DFT results

Formula	Case	Method	Remark	Arrhenius activation energy of the reaction from the adsorbed state at 400 °C [eV]	Base-10 logarithm of the unimolecular rate constant from the adsorbed state in s⁻¹ at 400 °C
bare W(110) surface	reaction MoCl5 → MoCl5* (between the inhibitors) at a full inhibitor layer of butanethiol (bound by BuSH → C4H9S* + ½ H2; 6.1 per nm²), less one molecule per cell,, 10 Pa gas pressure, 1.48 nm² cell	transition-state theory on optB88-vdW//r2SCAN+rVV10	not checked against measurements; from a constrained structure, not a true saddle; the adsorbed precursor is ionized, so this holds only at about one per cell; the inhibitors move aside, over an unknown barrier; the reference layer relaxed to a lower form; the top may be a constrained point on the way into the layer; with estimated vibrations	0.75	6.5